First-principles data

Within r2SCAN+rVV10, C8H19NO8 (P-1) is found to have a theoretical direct band gap of 5.23 eV.
Within r2SCAN+rVV10, Cl₆LiTbTl₂ (P2₁/c, no. 14) is found to have a density-of-states mass of conduction electrons of 0.80 m0, a conduction band effective density of states N$_c$ at room temperature of 1.8e+19 cm^-3, a splitting between the lowest and second-lowest conduction bands of 0.00 eV, an effective mass of holes of 1.8 m0, a hole density-of-states effective mass of 3.0 m0 and a valence band effective density of states N$_v$ at room temperature of 1.3e+20 cm^-3.
orthorhombic Cu$_6$Au$_5$Ga (Cmmm) was studied in r²SCAN, where its theoretical band gap E$_g$ equals 0.00 eV.
monoclinic Ag$_2$Au (C2/m) was studied in r²SCAN, where its average Bader volume of Ag equals 16.5 Å^3 and its average Bader volume of Au equals 19.1 Å^3.
Y4Ru2Ag (R-3m) was studied in r²SCAN, where its C11 equals 118 GPa, its C12 equals 65.8 GPa, its C13 equals 70.6 GPa, its C33 equals 114 GPa, its C44 equals 41.4 GPa and its C14 equals 14.1 GPa.
Within r²SCAN, tetragonal La$_2$Rh$_4$BiSb$_3$ (P$\bar{4}$m2) is found to have a mean atoms-in-molecules (AIM) charge on La of 1.60 e, a mean atoms-in-molecules (AIM) charge on Rh of -0.81 e, a mean atoms-in-molecules (AIM) charge on Bi of 0.16 e and a mean atoms-in-molecules (AIM) charge on Sb of -0.04 e.
Within r2SCAN+rVV10, monoclinic K$_3$PuBr$_7$ (Cm) is found to have a [101] hole mass of 1.3 m0.
Within r2SCAN+rVV10, monoclinic YCuTe$_2$ (P2/m) is found to have a C11 of 92.0 GPa, a C12 of 32.3 GPa, a C13 of 28.4 GPa, a C22 of 95.4 GPa, a C23 of 29.2 GPa and a C33 of 86.6 GPa.
Within r²SCAN, hexagonal Ti$_6$Sn$_2$Sb (P$\bar{6}$2m) is found to have a color coordinate L* of 73, an a* coordinate in CIELAB color space of 2, a b* value of -5 and a C* (CIELAB color) of 6.
Within r²SCAN, monoclinic Na$_2$Ga$_2$As$_3$ (P2$_1$/c) is found to have a minimum gallium–arsenic bond distance d$_{min}$ of 2.43 Å, a d$_{NN}$(As–As) of 2.48 Å and a minimum sodium–arsenic bond distance d$_{min}$ of 2.86 Å.
Within r2SCAN+U, NaAg2CuCl6 (P1) is found to have a minimum copper–chlorine bond distance d$_{min}$ of 2.27 Å, a minimum silver–chlorine bond distance d$_{min}$ of 2.46 Å and a minimum sodium–chlorine bond distance d$_{min}$ of 2.70 Å.
Within r²SCAN, orthorhombic Fe$_3$NiN (Cmcm) is found to have a minimum iron–nitrogen bond distance d$_{min}$ of 1.94 Å and a minimum iron–nickel bond distance d$_{min}$ of 2.41 Å.
Within r²SCAN, tetragonal Y$_2$IrAu$_3$Ga$_4$ (P$\bar{4}$m2) is found to have a reflectivity at 450 nm of 46 %, a reflectivity at 550 nm of 52 %, a reflectivity at 633 nm of 56 % and a reflectivity at 650 nm of 57 %.
Within r2SCAN+rVV10 shifted to the HSE06 gap, triclinic C$_{10}$H$_8$N$_2$S (P$\bar{1}$) is found to have an optical absorption edge at 1 μm⁻¹ (direct transitions only) of 4.19 eV, a theoretical absorption onset relative to the band gap of 0.17 eV, an optical absorption edge at 10 μm⁻¹ (direct transitions only) of 4.20 eV, a 589 nm absorption coefficient due to k-conserving transitions of 0.00 per μm and an ideal solar cell efficiency η (thickness L = 0.5 μm, direct absorption) of 0.0 %.
tetragonal Ba$_3$InSe$_4$Cl (I4/mcm) was studied in r2SCAN+rVV10, where its density-of-states mass of conduction electrons equals 0.50 m0, its conduction band effective density of states N$_c$ at room temperature equals 8.8e+18 cm^-3, its splitting between the lowest and second-lowest conduction bands equals 0.30 eV, its effective mass of holes equals 1.3 m0, its hole density-of-states effective mass equals 1.6 m0 and its valence band effective density of states N$_v$ at room temperature equals 5e+19 cm^-3.
orthorhombic CsAgCmSe$_3$ (Cmcm) was studied in r2SCAN+rVV10, where its magnitude of the Cm spin magnetic moment with spin-orbit coupling equals 6.46 μB, its size of the spin moment per selenium atom with spin-orbit interaction included equals 0.16 μB and its total m$_s$ (with SOC) equals 5.91 μB per formula unit.
orthorhombic Y$_2$RhAuIn$_4$ (Amm2) was studied in r²SCAN, where its PDOS(E$_F$) of yttrium 4d orbitals per eV per atom of Y equals 0.64, its PDOS(E$_F$) of rhodium 4d orbitals per eV per atom of Rh equals 0.33, its PDOS(E$_F$) of gold 5d orbitals per eV per atom of Au equals 0.056, its PDOS(E$_F$) of indium 5s orbitals per eV per atom of In equals 0.026 and its PDOS(E$_F$) of indium 5p orbitals per eV per atom of In equals 0.26.
Within r²SCAN, Hf3RuGa3 (Cmcm) is found to have an abs. cross section per particle volume (small sphere in water, 400–700 nm) of 17 μm²/μm³ and an abs. cross section per particle volume (small sphere in water, 700–1350 nm) of 5.7 μm²/μm³.
Within r2SCAN+rVV10, BaCuSb (I41md) is found to have a density-of-states mass of conduction electrons of 0.15 m0, a conduction band effective density of states N$_c$ at room temperature of 1.4e+18 cm^-3, a splitting between the lowest and second-lowest conduction bands of 0.91 eV, an effective mass of holes of 0.46 m0, a hole density-of-states effective mass of 3.0 m0 and a valence band effective density of states N$_v$ at room temperature of 1.3e+20 cm^-3.
Within r2SCAN+rVV10, TlRuH2F8 (C2/m) is found to have a theoretical band gap E$_g$ of 1.74 eV.
C12H24N2O2 (P21/c) was studied in r2SCAN+rVV10, where its VB1–VB2 splitting equals 0.00 eV.
Within r2SCAN+rVV10, Li2PtI6 (R-3) is found to have a VB1–VB2 splitting of 0.05 eV.
hexagonal Y$_3$Mg$_3$Zn$_2$Al (P$\bar{6}$2m) was studied in r²SCAN, where its reflectivity at 450 nm equals 59 %, its reflectivity at 550 nm equals 64 %, its reflectivity at 633 nm equals 62 % and its reflectivity at 650 nm equals 62 %.
hexagonal Nd$_3$MnGaS$_7$ (P6$_3$) was studied in r²SCAN, where its 3p orbital population per S atom (occupied states) equals 4.7 and its VBM-referenced center of mass of the occupied S 3p partial DOS equals -2.63 eV.
Within r2SCAN+rVV10, rhombohedral NaAcPo$_2$ (R$\bar{3}$m) is found to have a theoretical direct band gap of 2.28 eV and a theoretical E$_g$^SOC of 1.03 eV.
C7H4BrF2NO (P212121) was studied in HSE06, where its theoretical direct band gap equals 4.92 eV and its theoretical E$_g$^SOC equals 4.91 eV.
Within r²SCAN, hexagonal LiTl$_3$Mo$_2$O$_8$ (P6$_3$mc) is found to have a 6s orbital population per Tl atom (occupied states) of 1.8, a VBM-referenced center of mass of the occupied Tl 6s partial DOS of -2.54 eV, a 6p orbital population per Tl atom (occupied states) of 0.5, a VBM-referenced center of mass of the occupied Tl 6p partial DOS of -2.79 eV, a 4d orbital population per Mo atom (occupied states) of 3.5 and a VBM-referenced center of mass of the occupied Mo 4d partial DOS of -3.80 eV.
Within r²SCAN, triclinic Zr$_{13}$Zn$_2$ (P$\bar{1}$) is found to have a bulk resistivity times mean free path along the axis where the product is largest of 33.5 ×10⁻¹⁶ Ω m².
rhombohedral K$_4$NaF$_6$ (R$\bar{3}$c) was studied in r²SCAN, where its theoretical band gap E$_g$ equals 0.00 eV.
RhPt5Cu2 (Pbam) was studied in r²SCAN, where its color coordinate L* equals 89, its a* coordinate in CIELAB color space equals -2, its b* value equals 4 and its C* (CIELAB color) equals 4.
cubic CsBe$_2$H$_5$ (P4$_1$32) was studied in HSE06, where its theoretical direct band gap equals 6.38 eV and its theoretical E$_g$^SOC equals 6.34 eV.
trigonal Ca$_3$Au$_2$Sb (P$\bar{3}$m1) was studied in r²SCAN, where its real part of the dielectric function at 633 nm equals -2.6 and its ε$_2$ at 633 nm equals 17.